AuPuF6 (space group P-1) / r²SCAN shifted to the HSE06 gap / calculated absorption edge offset above E_g: 0.05 eV / direct absorption onset at α = 10 μm⁻¹: 2.86 eV / 589 nm absorption coefficient due to k-conserving transitions: 0.00 per μm / ideal solar cell efficiency for a 0.5 μm thick absorber with direct absorption only: 10.5 %
tetragonal LaEuCuO4 (space group I4mm, No. 107) / r²SCAN+U / number of electrons in occupied 5d states per La atom: 1.2 / barycentre of the filled part of the La 5d band referenced to the valence band edge E_v: -2.52 eV / number of electrons in occupied 4f states per La atom: 0.2 / barycentre of the filled part of the La 4f band referenced to the valence band edge E_v: -1.50 eV / number of electrons in occupied 5d states per Eu atom: 1.2 / barycentre of the filled part of the Eu 5d band referenced to the valence band edge E_v: -2.58 eV
Ba2Ag4Ga3Sn (space group P-4m2) / r2SCAN meta-GGA / ⟨V_Bader⟩(Ba): 27.0 Å^3 / ⟨V_Bader⟩(Ag): 24.4 Å^3 / ⟨V_Bader⟩(Ga): 21.3 Å^3 / ⟨V_Bader⟩(Sn): 27.2 Å^3
tetragonal Sr2LaY (space group P4mm, No. 99) / r2SCAN meta-GGA / reflectance at 450 nm: 59 % / reflectance at 550 nm: 60 % / reflectance at 633 nm: 60 % / reflectance at 650 nm: 59 %
BaAuZnGe2 (space group I-4m2) / r2SCAN meta-GGA / ε_2^inter(3 eV): 16 / ε_2^inter(5 eV): 6.4
triclinic Zn4NiSe5 (space group P1, No. 1) / r2SCAN meta-GGA / average Bader charge of Zn: 0.82 e / average Bader charge of Ni: 0.70 e / average Bader charge of Se: -0.80 e
hexagonal MnFeSi (space group P-62m, No. 189) / r2SCAN meta-GGA / real part of the dielectric function at 633 nm: 2.9 / imaginary dielectric function ε_2(633 nm): 27
hexagonal Y3Mg3PdPtCu (space group P-6, No. 174) / r2SCAN meta-GGA / ε_2^inter(0.5 eV): 84 / ε_2^inter(0.75 eV): 69 / ε_2^inter(1 eV): 36 / ε_2^inter(1.25 eV): 24 / ε_2^inter(1.5 eV): 15 / ε_2^inter(2 eV): 17
monoclinic CuFe3(PO4)4 (space group Pm, No. 6) / r²SCAN+U shifted to the HSE06 gap / calculated absorption edge offset above E_g: 0.02 eV / direct absorption onset at α = 10 μm⁻¹: 1.58 eV / 589 nm absorption coefficient due to k-conserving transitions: 12 per μm / ideal solar cell efficiency for a 0.5 μm thick absorber with direct absorption only: 32.8 %
monoclinic CsC2AsH6Se2 (space group C2/c, No. 15) / r2SCAN meta-GGA / nearest-neighbour C–H distance: 1.09 Å / nearest-neighbour C–As distance: 1.94 Å / nearest-neighbour As–Se distance: 2.28 Å / nearest-neighbour Cs–Se distance: 3.76 Å
triclinic C19H18N2 (space group P-1, No. 2) / r²SCAN+rVV10 shifted to the HSE06 gap / refractive index for 589 nm light polarised at an angle of 42° to the a-axis: 1.63 / refractive index n for 589 nm light polarised at 29° to the c axis: 1.89 / index of refraction at 29° to the b-axis for a wavelength of 589 nm: 2.42
monoclinic TlAg3Cl2F6 (space group C2/m, No. 12) / r2SCAN meta-GGA / maximum local spin magnetic moment μ_spin within a sphere: 0.34 μB / E(best non-AM order) − E(best AM order): -33 meV per magnetic atom